| compound | case | functional | remark | result |
|---|---|---|---|---|
| low-density a-InGaZnO4 model with ρ = 5.53 g·cm⁻³ | In atom (neighbours O at 2.13, 2.17 and 2.17 Å; H at 2.04 Å; nearest metal Ga at 3.35 Å; 2.04 Å from the defect) with the most spin in its sphere at an O vacancy holding one H (charge 0; as H on metal; the missing O was bonded to 4 In; nearest metals In at 2.2 Å, In at 2.3 Å, In at 2.6 Å, In at 2.7 Å and Ga at 3.6 Å) | LAK on r²SCAN geometries | a learned potential made the glass; this form is never the stable one in HSE06 | atomic s spin population ρ_s in the PAW sphere 0.205 electrons; p-projected spin density integrated over the atomic PAW sphere 0.075 electrons; net spin of d character in the atom's projector augmented-wave sphere 0.003 electrons |
| amorphous In-Ga-Zn oxide (In:Ga:Zn = 2:3:1) | H atom (neighbours Ga at 1.57 Å (which has 3 O); nearest O at 2.49 and 2.64 Å) at an O vacancy with one H 6.0 Å away (charge 0; as H on metal; the missing O was bonded to 1 In and 2 Ga; the metals nearest to the vacant site are In at 2.0 Å, Zn at 2.2 Å, Ga at 2.5 Å, Ga at 3.0 Å and In at 3.1 Å) | r2SCAN | a learned potential made the glass; this form is never the stable one in HSE06 | atomic s spin population ρ_s in the PAW sphere 0.001 electrons |